First-principles data

Task: estimate the r²SCAN result for CeOs2 [Fd-3m].
Answer: magnetization M 0.0 μB/atom

Q: What does r2SCAN+rVV10 give for NaAcTe₂ [Fm3̄m, no. 225]?
A: The magnetization M is 0.0 μB/atom.

Q: What does GGA-PBE give for Ba4MnFe3O12 [Im-3]?
A: The magnetization M is 0.5 μB/atom.

Q: What does r2SCAN+U give for Fe₂CrO₄ [Imma, no. 74]?
A: The magnetization M is 0.3 μB/atom.
When Fe2CrO4 (spinel, Fd-3m) is measured, the saturation moment per atom is 0.343 μB.

Task: estimate the r²SCAN result for Ti5SiAs2 [Amm2].
Answer: magnetization M 0.0 μB/atom

Q: What does r²SCAN give for La₂ZnSi₂ [P6₃/mmc, no. 194]?
A: The magnetization M is 0.0 μB/atom.

Task: estimate the r2SCAN+D4 result for NO₂ [Cmc2₁, no. 36].
Answer: magnetization M 0.0 μB/atom

Task: estimate the GGA-PBE result for RbCd₄As₃ [R3̄m, no. 166].
Answer: magnetization M 0.0 μB/atom

Q: What does r²SCAN give for CaPd₄Cd₃ [I4/mmm, no. 139]?
A: The magnetization M is 0.0 μB/atom.

Task: estimate the r2SCAN+rVV10 result for NbMo₃Co₃ [P6̄m2, no. 187].
Answer: magnetization M 0.3 μB/atom

Q: What does r2SCAN+U give for MnSeO₃ [P2₁/c, no. 14]?
A: The magnetization M is 0.0 μB/atom.

Q: What does r²SCAN give for Gd₂ONF [P2/m, no. 10]?
A: The magnetization M is 0.0 μB/atom.

Task: estimate the r2SCAN+rVV10 result for MgAl₂Cl₈ [C2/c, no. 15].
Answer: magnetization M 0.0 μB/atom

Task: estimate the GGA-PBE result for CaUIr₂Ge₆ [P4mm, no. 99].
Answer: magnetization M 0.0 μB/atom

Task: estimate the r²SCAN result for Ti₅GeSb₂ [I4/mcm, no. 140].
Answer: magnetization M 0.0 μB/atom

Q: What does HSE give for Y₂NbSiN₅ [P4/nmm, no. 129]?
A: The magnetization M is 0.0 μB/atom.